Q: What does PBE+SOC give for Ag (metallic silver)?
A: The density of states within about 0.2 eV of the Fermi level is 0.261 states/eV per atom and the mean Fermi velocity is 14.42 10⁵ m/s.

Task: estimate the DFT (PBEsol) result for D022-TiGa3 (I4/mmm).
Answer: density of states within about 0.2 eV of the Fermi level 0.356 states/eV per atom, mean Fermi velocity 5.561 10⁵ m/s, Drude plasma energy (mean over directions) 4.644 eV, Drude plasma energy (in the basal plane) 4.808 eV, Drude plasma energy (along c) 4.298 eV and resistivity times mean free path, ρλ (mean over directions) 14.27 10⁻¹⁶ Ω m²